amorphous HfO₂ with 6.7 OH/nm², GaCl3 adsorbed on a full inhibitor layer of aniline (bound by aniline + OH* → C6H6N* + H2O; 4.2 per nm²), less one molecule per cell,, 1.19 nm² cell, gas at 10 Pa by transition-state theory on optB88-vdW//r2SCAN+rVV10 (remark: not checked against measurements; one patch of a glass that a learned potential made; with estimated vibrations) => log10 of the equilibrium fractional coverage by the intact molecule, ignoring reactions (250 °C) -2.2
bare Mo(110) surface, MoCl5 adsorbed on a full inhibitor layer of CF3C2H4SH (bound by CF3C2H4SH → C3H4SF3* + ½ H2; 5.9 per nm²), 1.54 nm² cell, gas at 10 Pa by transition-state theory on r2SCAN+rVV10 (remark: not checked against measurements; with estimated vibrations) => log10 of the equilibrium fractional coverage by the intact molecule, ignoring reactions (400 °C) -10.0
amorphous SiO2 with 4.1 OH per nm², Mo(CO)6 adsorbed on a full inhibitor layer of (dimethylamino)dimethyl(octyl)silane (bound by SiMe2(nOct)(NMe2) + H* → SiC10H23* + C2H7N; 2.8 per nm²), less one molecule per cell,, 1.45 nm² cell, gas at 10 Pa by transition-state theory on rev-vdW-DF2//r2SCAN+rVV10 (remark: not checked against measurements; a better pose may have been missed; one patch of a glass that a learned potential made; the reference layer relaxed to a lower form; the slab has a lower form; with estimated vibrations) => log10 of the equilibrium fractional coverage by the intact molecule, ignoring reactions (250 °C) -8.9
bare W(110) surface, H2O adsorbed on a full inhibitor layer of N,N-dimethylaniline (bound by PhNMe2 → C8H10N* + ½ H2; 2.0 per nm²), 1.48 nm² cell, gas at 10 Pa by transition-state theory on optB88-vdW//r2SCAN+rVV10 (remark: r2SCAN+rVV10 missed its lab check on layers' densities and losses) => log10 of the equilibrium fractional coverage by the intact molecule, ignoring reactions (250 °C) -7.2